{"formula": "MnCo2Ni12 intermetallic", "sg": "C2/m, No. 12", "xc": "GGA-PBEsol", "magnetic moment per atom [Bohr magnetons per atom]": 0.89}
{"formula": "barium gold germanide BaAuGe2", "sg": "Cmcm, No. 63", "case": "(001) slab, 8.9 Å thick", "xc": "GGA-PBEsol", "remark": "doubtful", "electronic density of states near the Fermi level (within about 0.2 eV) [states/eV per atom]": 0.521}
{"formula": "gadolinium cobalt silicide GdCoSi3", "sg": "Fmm2, No. 42", "xc": "r²SCAN", "volume [Å^3/atom]": 15.6}
{"formula": "Mg2Cd2Se3Te", "sg": "R3m, No. 160", "xc": "HSE", "theoretical lowest direct band-gap energy E_dir [eV]": 1.396}
{"formula": "La6NSe3S2", "sg": "C2/m", "xc": "GGA-PBEsol", "electronic density of states near the Fermi level (within about 0.4 eV) [states/eV per atom]": 0.447, "G_VRH [GPa]": 44.51, "Hill Young's modulus EH [GPa]": 113.7, "Poisson's ratio (Hill)": 0.278, "polycrystalline longitudinal elastic wave velocity vl [km/s]": 4.740, "aggregate shear-wave velocity VS [km/s]": 2.630}
{"formula": "CuAl2-type iron distannide", "case": "niobium on the iron site (Nb_{Fe}), 12.5% Nb-doped", "xc": "TASK", "remark": "not the ground state", "electronic density of states near the Fermi level (within about 0.4 eV) [states/eV per atom]": 0.528, "spin polarization ratio near the Fermi energy [%]": -32.95, "net spin magnetisation per cell [Bohr magnetons]": 17.01, "highest spin magnetic moment among all atomic sites [Bohr magnetons]": 2.962}
{"formula": "W2SeTe3", "sg": "Pmc21, No. 26", "case": "2D sheet, 2 layers thick", "xc": "HSE", "remark": "doubtful", "ionization potential [eV]": 4.67}
{"formula": "YPt2Pd3 intermetallic", "sg": "C2/m, No. 12", "xc": "SG4", "electronic density of states near the Fermi level (within about 0.4 eV) [states/eV per atom]": 0.855}
{"formula": "Pb2SnS2Se", "sg": "Pm, No. 6", "case": "phosphorus on the sulfur site (P_{S}) (site 4 of 4), 1 of 8 replaced", "xc": "DFT-LDA", "remark": "doubtful: it includes the strain energy of another functional's geometry", "energy of substitution [eV]": 1.43}
{"formula": "Pt5SSe8Te", "sg": "P3m1, No. 156", "case": "neutral selenium-on-platinum antisite (Se_{Pt}) (site 1 of 5), 45-atom host supercell", "xc": "r2SCAN+D3(BJ)", "electronic density of states near the Fermi level (within about 0.4 eV) [states/eV per atom]": 0.227}
{"formula": "YRh3Sn2 intermetallic", "sg": "P6mm, No. 183", "case": "neutral missing tin atom (v_{Sn}), 36-atom host supercell", "xc": "GGA-PBEsol", "electronic density of states near the Fermi level (within about 0.4 eV) [states/eV per atom]": 0.464}
{"formula": "Mo3WPt8 intermetallic", "sg": "C2/m, No. 12", "xc": "EAM (force field)", "volume [Å^3/atom]": 15.6}
{"formula": "Rb2K2BeAs2", "case": "(11-20) film, about 8 Å thick (on the ordered crystal's own axes), with Fe for the outermost Be", "xc": "HSE", "ionization potential [eV]": 2.89}
{"formula": "Ce6Ge3Br4Cl2", "sg": "C2/m, No. 12", "xc": "HSE12", "highest spin magnetic moment among all atomic sites [Bohr magnetons]": 0.980}
{"formula": "Ca2MgO3", "sg": "Immm", "case": "(001) surface, 14.6 Å film", "xc": "DFT-LDA", "ionization potential [eV]": 3.77}
{"formula": "Ba2SiSe5", "sg": "Cm, No. 8", "xc": "GGA-PBEsol", "hole effective mass (harmonic mean over directions) [m0]": 0.694}
{"formula": "L12 MnNi3", "sg": "Pm-3m, No. 221", "case": "molybdenum on the manganese site (Mo_{Mn}), 1 of 8 replaced", "xc": "HSE", "electronic density of states near the Fermi level (within about 0.4 eV) [states/eV per atom]": 0.238, "spin polarization ratio near the Fermi energy [%]": 6.67, "net spin magnetisation per cell [Bohr magnetons]": 42.62, "highest spin magnetic moment among all atomic sites [Bohr magnetons]": 3.953}
{"formula": "AlCl3", "case": "Zn substituting for Al in a sheet, 1 in 8", "xc": "r2SCAN+rVV10", "net spin magnetisation per cell [Bohr magnetons]": 1, "highest spin magnetic moment among all atomic sites [Bohr magnetons]": 0.092}
{"formula": "niobium aluminum antimonide Nb2AlSb3", "sg": "P-4m2, No. 115", "case": "neutral antimony self-interstitial (Sb_{i}), vs. pure elements, 24 atoms/cell", "xc": "BLYP", "remark": "doubtful: it includes the strain energy of another functional's geometry", "defect formation energy [eV]": 7.78}
{"formula": "BiVO4 (bismuth orthovanadate)", "sg": "C2, No. 5", "case": "(100) slab, 9.5 Å thick", "xc": "r²SCAN", "surface energy [J m⁻²]": 0.44}
{"formula": "Ta4NbPt intermetallic", "sg": "Amm2, No. 38", "xc": "r²SCAN", "remark": "doubtful: the cell and its end members may not have kept one structure", "ΔH_mix relative to Nb5Pt (Cmmm) and Ta5Pt (Cmmm) [meV atom⁻¹]": -11.89}
{"formula": "L12 TiRh3", "case": "molybdenum on the rhodium site (Mo_{Rh}), 1 of 24 replaced", "xc": "PET-MAD-S 1.6 (machine-learned potential)", "energy of substitution [eV]": 0.95}
{"formula": "Sb4SSeTe4", "case": "neutral missing tellurium atom (v_{Te}) (site 1 of 4) in a sheet, 20-atom host supercell", "xc": "HSE", "remark": "doubtful", "ionization potential [eV]": 4.62}
{"formula": "CrPdP", "sg": "P-62m", "case": "(10-10) surface, 10.9 Å film", "xc": "HSE", "electronic density of states near the Fermi level (within about 0.2 eV) [states/eV per atom]": 0.213, "spin polarization ratio near the Fermi energy [%]": 13.53, "highest spin magnetic moment among all atomic sites [Bohr magnetons]": 3.570}
{"formula": "inverse Heusler Fe2CoSi", "case": "(110) slab, 3.9 Å thick", "xc": "HISS", "electronic density of states near the Fermi level (within about 0.2 eV) [states/eV per atom]": 0.175, "spin polarization ratio near the Fermi energy [%]": 27.26, "highest spin magnetic moment among all atomic sites [Bohr magnetons]": 3.300}
{"formula": "Y3GeTe2", "sg": "P-3m1, No. 164", "case": "(11-20) slab, 8.5 Å thick", "xc": "r²SCAN", "vacuum work function [eV]": 3.33}
{"formula": "Zr2In intermetallic", "sg": "P63/mmc, No. 194", "case": "neutral missing zirconium atom (v_{Zr}) (14-fold site), 36-atom simulation cell, Zr-rich chemical potentials", "xc": "r2SCAN+D3(BJ)", "remark": "doubtful: it includes the strain energy of another functional's geometry", "defect formation energy [eV]": 1.98}
{"formula": "Hf2TiGa2 intermetallic", "sg": "P4/mbm, No. 127", "case": "(100) slab, 6.9 Å thick", "xc": "GGA-PBEsol", "vacuum work function [eV]": 4.03}
{"formula": "Co2AlSi2", "sg": "P-3m1", "case": "Zr substituting for Al, 1 in 9", "xc": "PET-OMat-S (machine-learned potential)", "energy of substitution [eV]": 0.82}
{"formula": "calcium silver gallium sulfide CaAg2GaS4", "sg": "I-42m, No. 121", "case": "(100) slab, 16.9 Å thick", "xc": "r²SCAN", "⟨dNN⟩ [Å]": 2.401, "film thickness (nucleus to nucleus) [Å]": 16.29, "shortest interatomic contact [Å]": 2.253}
{"formula": "La3Rh2Pt7", "sg": "C2/m", "case": "neutral Rh vacancy, 36-atom cell", "xc": "HSE", "electronic density of states near the Fermi level (within about 0.4 eV) [states/eV per atom]": 0.538}
{"formula": "Pt2NiCuAl2 intermetallic", "sg": "R3m, No. 160", "case": "neutral hydrogen interstitial defect (H_{i}), vs. pure elements, 24 atoms/cell", "xc": "vdW-DF2", "remark": "doubtful: it includes the strain energy of another functional's geometry", "defect formation energy [eV]": 0.72}